We ran r²SCAN+rVV10//rev-vdW-DF2 on PFO* on Pt(111) (remark: the same calculation in rev-vdW-DF2 missed its lab check) and found that its reaction energy of formation from gaseous H2O, PH3, HF and H2 is -2.80 eV.
When AlH(CH3) on the Al/Cu-terminated η2-CuAl(001) surface, with a the longest and b the shortest cell axis is calculated with r²SCAN+rVV10//rev-vdW-DF2 (remark: the same calculation in rev-vdW-DF2 missed its lab check), the E_f relative to Al(s) and CH4(g) is -0.19 eV.
We ran hybrid DFT (HSE06) on an As-vacancy defect near the interface of pseudomorphically strained Al0.25Ga0.75As on GaAs(001) (9.2 Å into the GaAs from interface 1, at a site bonded to 4 Ga, Fermi level at the VBM of GaAs, against grey As) (remark: one site in one model; the defect moves or rebonds away from this site; not converged with the cell's size; not checked against measurements) and found that its formation energy, charge state -2 is 5.54 eV and its formation energy, charge state -3 is 6.26 eV.
When cyclo[C(CH3)(SiI2)CHCHCHCH] adsorbed on Si-terminated ZrSi2(021) (axes c < a < b) is calculated with rev-vdW-DF2 (remark: this method missed its lab check; some starts fell apart, so it may be short-lived), the reaction energy of formation from gaseous CH4, SiH4, HI and H2 is 3.53 eV.
When an O vacancy near the interface of Hf0.5Zr0.5O2 on SiO2 on Si(001) (1.1 Å into the amorphous Hf0.5Zr0.5O2 from interface 2, the first interface of SiO2 with Hf0.5Zr0.5O2, at a site bonded to 1 Hf + 2 Zr, Fermi level at the VBM of Si, against O2 molecules) is calculated with DFT (r2SCAN) (remark: one site in one model; not checked against measurements), the formation energy, charge state +1 is 6.11 eV and the formation energy, charge state 0 is 6.79 eV.
When the Ir(CH2CHCH) adsorbate on the IrAl(110) slab with mixed Al–Ir termination and a pre-existing adlayer of 5.9 Al(CH3) units per nm² (in-plane cell area 1.02 nm²) is calculated with optB88-vdW//rev-vdW-DF2 (remark: the same calculation in rev-vdW-DF2 missed its lab check on clean surfaces; the layer rearranges into a higher form than its reference, and a lower one may exist; an adsorbed state may be short-lived), the formation energy referenced to solid Ir and gas-phase CH4 and H2 is 2.93 eV and the ΔΔE_ads vs. clean surface (positive = weaker binding) is -0.62 eV.
We ran DFT (r2SCAN) on near-interfacial oxygen vacancy in the GeO2/Ge(111) system (0.6 Å from interface 1 on the amorphous GeO2 side, bonded to 2 Ge atoms, E_F at the valence-band top of Ge, relative to molecular O2) (remark: one site in one model; not converged with the cell's size; not checked against measurements) and found that its formation energy, charge state +2 is 4.85 eV.
We ran HISS on a near-interfacial V_Si center in a Si2N2O-on-Si(001) stack (0.9 Å into the Si from interface 1, at a site bonded to 2 N + 2 Si, Fermi level at the VBM of Si, against Si) (remark: one site in one model; a nearby site is lower; a lower state of another sort isn't counted; includes a wider rearrangement of the stack; its rebonding leaves an atom further out short of a bond; not checked against measurements) and found that its formation energy, charge state +2 is 3.91 eV and its formation energy, charge state -2 is 7.66 eV.